DFT results

| Formula | Case | Method | Remark | Result |
|---|---|---|---|---|
| F at the Cu(111)/TaN(0001) coincidence interface with Ta-terminated WC-type TaN | substituting on the most compressed Cu site, one solute atom per 0.66 nm², matched at 4:3 surface cells, rotated by 30°, TaN strained by -0.6% and -0.6% | r²SCAN | not checked against measurements; an idealized interface, with no sites tried inside the TaN; the two sides sheared, so it depends on the coverage | solute binding energy relative to a substitutional site in bulk Cu, negative if bound 0.09 eV |
| Bi at the Σ17 (410) symmetric tilt grain boundary ([001] tilt axis) in fcc Cu | one solute atom per 0.79 nm² | GGA-PBEsol | the same calculation in r2SCAN missed its lab check | energy change on moving the solute from a substitutional site in bulk Cu to the most stable segregation site -1.79 eV |
| Al at the Cu(111)/TiN(111) coincidence interface with N-terminated TiN | one solute atom per 0.66 nm², matched at 4:3 surface cells, rotated by 30°, TiN strained by -2.4% and -2.4% | GGA-PBEsol | not checked against measurements; an idealized interface, with no sites tried inside the TiN | energy change on moving the solute from a substitutional site in bulk Cu to the most stable segregation site -0.63 eV |
| Ru at the Cu(111)‖3C-SiC(111) coincidence interface, SiC being Si-terminated | substituting for Cu 1.2 Å from the interface plane, one solute atom per 0.72 nm², matched at 13:9 surface cells, rotated by 13.9°, SiC strained by -1.4% and -1.4% | r²SCAN | not checked against measurements; an idealized interface, with no sites tried inside the SiC | solute binding energy relative to a substitutional site in bulk Cu, negative if bound -0.22 eV |